With rev-vdW-DF2 with HSE06 band edges, we obtain for Zn-site Pt (Pt_{Zn}) in cubic ordered Mg0.125Zn0.875Se (F-43m) (ordered alloy, Wyckoff 4b, NN: 4 Se, d_avg = 2.47 Å, Δμi = 0 vs. pure elements) (remark: not checked against measurements) a defect formation energy E^f for a mid-gap Fermi level of 2.96 eV and a most stable charge state with the Fermi level at midgap of 0.00 e.

With rev-vdW-DF2 with HSE06 band edges, we obtain for La-site As (As_{La}) in cubic La2O3 (Ia-3) (Wyckoff 8a site with 6 O neighbours, mean distance 2.45 Å, chemical potentials set to the elemental phases) (remark: not checked against measurements) a defect formation energy E^f for a mid-gap Fermi level of 6.38 eV and a most stable charge state with the Fermi level at midgap of 0.00 e.

With hybrid DFT (HSE06), we obtain for interstitial Ru in B-Ta2O5 (C2/c) (with the pure elements as reservoirs) (remark: a lower state may be missing; a hybrid suits this metal reservoir poorly; not checked against measurements) a defect formation energy E^f for a mid-gap Fermi level of -0.13 eV.

Calculations on Y-site vanadium in monoclinic YAl3N4 (Cm) (ordered structure, atoms exchanged with the bulk elements) with rev-vdW-DF2 with HSE06 band edges (remark: not checked against measurements) yield a defect formation energy E^f for a mid-gap Fermi level of -0.13 eV and a most stable charge state with the Fermi level at midgap of 1 e.